Formula & Symmetry & Case & Functional & Remark & Result \\
\hline
rutile GeO2 & P42/mnm & B on O's site & DD-RSH-CAM & - & d$_{min}$(B–O), q = +1 1.46 Å; boron displacement from the lattice site in the +1 charge state 1.95 Å; d$_{min}$(B–Ge), q = -1 1.95 Å; boron displacement from the lattice site in the -1 charge state 0.06 Å \\
ordered Hf$_{0.5}$Zr$_{0.5}$O$_2$ & No. 2 & B on the O site, ordered alloy, Wyckoff position 2i with 1 Hf, 2 Zr and 1 O neighbors at an average distance of 2.20 Å & DD-RSH-CAM & - & d$_{min}$(B–O), q = -1 1.53 Å; boron displacement from the lattice site in the -1 charge state 1.23 Å; d$_{min}$(B–Zr), q = -3 2.15 Å; boron displacement from the lattice site in the -3 charge state 0.92 Å \\
beta-Ga$_2$O$_3$ & - & B on the O site, at the 4i position with 3 Ga nearest neighbours at 1.91 Å on average & r2SCAN meta-GGA & this charge state isn't settled & d$_{min}$(B–O), q = +5 1.47 Å; boron displacement from the lattice site in the +5 charge state 3.45 Å; d$_{min}$(B–O), q = +3 1.47 Å; boron displacement from the lattice site in the +3 charge state 1.79 Å; d$_{min}$(B–O), q = +2 1.44 Å; boron displacement from the lattice site in the +2 charge state 2.09 Å \\